| crystal | symmetry | system | theory | Bader charge of the Ce atom in charge state +1 [e] | Bader charge of the Ce atom in charge state 0 [e] | Bader charge of the Ce atom in charge state -1 [e] |
|---|---|---|---|---|---|---|
| ordered Sc0.125Al0.875N | Cm | Ce_{Al}, ordered alloy, Wyckoff position 2a, coordinated by 4 N at an average distance of 1.91 Å | DFT-r2SCAN | 2.03 | 1.78 | 1.46 |